Simulation summary

molybdenum disilicide (I4/mmm), cleavage fracture on a (001) plane decorated with Ru_Mo substitutional defects, C11b, Ru areal density 2.44 atoms/nm², i.e. 1 per 4 primitive cells of the cleavage plane, no net charge, cleavage between layers separated by 1.33 Å, symmetric Si termination
functional: RPBE on rescaled r²SCAN geometries
remark: not checked against measurements
change in the relaxed work of separation per Ru atom (its segregation energy from the crystal to the new surface, negative if it embrittles): -0.75 eV
relative change in the relaxed work of separation (from the pure crystal's): -6.6 %
relaxed work of separation (both faces together): 4.06 J/m²

product complex of the gas-phase ligand exchange W((CH3)3CN)2(N(CH3)2)2 + AlH3 → WH((CH3)3CN)2(N(CH3)2) + AlH2(N(CH3)2), calculated as a singlet
functional: ωB97X-D3(BJ)
entropy at 298 K and 1 bar relative to the separated reactants: -197.6 J/(mol K)
N-Al distance (additional bond between the two reactants): 1.93 Å
N-Al Mayer bond order (additional bond between the two reactants): 0.65
total Hirshfeld charge on the first reactant's atoms: 0.14 e

a Ga vacancy near the interface of amorphous Al2O3 on β-Ga2O3(-201), 2.3 Å into the β-Ga2O3 from interface 1
functional: TASK
remark: one site in one model; the same calculation in HSE06 missed its lab check
transition level above valence band of β-Ga2O3 (-1/-2): 1.13 eV
transition level above valence band of β-Ga2O3 (-2/-3): 1.42 eV

hydrogen at an interstitial site near the junction of orthorhombic-phase HfO2(100) and amorphous SiO2, 1.9 Å from interface 1 in a-SiO2, bonded to 1 O for q = +1 and to 1 Si for q = -1
functional: HISS
remark: one site in one model; a metastable level in HSE06; the H stays a proton, with its electrons on the stack's own atoms; the same calculation in HSE06 missed its lab check
transition level above valence band of orthorhombic HfO2 (+1/0): 6.46 eV

titanium nitride (Fm-3m), ordered substitutional alloy with Co occupying 1/8 of the Ti sites, neutral Ti7CoN8 cell of symmetry Fm-3m, in tension along [100], other stresses relaxed
functional: r2SCAN meta-GGA
transverse strain (along [010], at 1% tensile strain): -0.2 %
transverse strain (along [010], at 2.5% tensile strain): -0.5 %
transverse strain (along [010], at 5% tensile strain): -0.9 %
transverse strain (along [010], at 7.5% tensile strain): -1.3 %
transverse strain (along [010], at 10% tensile strain): -1.6 %
transverse strain (along [010], at 12.5% tensile strain): -1.9 %

polar orthorhombic (Pca21) ZrO2 with Ba on 3.12% of the cation sites and W on 3.12% of the cation sites, stress-free, one quasi-random Zr30BaWO64 cell, single domain, axis 1 the long one and 3 along the polarization as counted from fluorite
functional: r²SCAN+rVV10
clamped-ion piezoelectric constant e33: 0.65 C/m²
internal-strain part of the piezoelectric constant e33: -2.75 C/m²
clamped-ion elastic constant C33: 415 GPa

indium gallium oxide (amorphous, 1 In per 1 Ga), O atom (neighbours Ga at 1.82 Å (which has 4 O), Ga at 2.08 Å (4 O), In at 2.15 Å (6 O), In at 2.27 Å (6 O); 2.36 Å from the defect) at an O vacancy (charge 0; the missing O was bonded to 1 In and 2 Ga; nearest metals In at 1.5 Å, Ga at 1.8 Å, Ga at 2.5 Å, Ga at 3.0 Å and Ga at 3.6 Å)
functional: LAK ΔSCF on r²SCAN geometries
remark: not checked against measurements; a learned potential made the glass
core-level O 1s binding-energy shift (relative to its element's mean in the defect-free film): 0.37 eV

amorphous 1:4:1 indium-gallium-zinc oxide, Ga atom (neighbours O at 1.95, 1.97, 2.02, 2.04 and 2.10 Å; H at 1.66 Å; nearest metal Zn at 2.74 Å; 1.66 Å from the defect) at interstitial H (charge -1; as H on metal; nearest metals Ga at 1.7 Å, Zn at 1.8 Å, Ga at 2.8 Å, Ga at 3.0 Å and Ga at 3.1 Å)
functional: r²SCAN ΔSCF
remark: not checked against measurements; a learned potential made the glass; usually not the lowest form at this charge; without the cell's charged background, about 0.2 eV higher per unit of positive charge
core-level Ga 2p binding-energy shift (relative to its element's mean in the defect-free film): -0.56 eV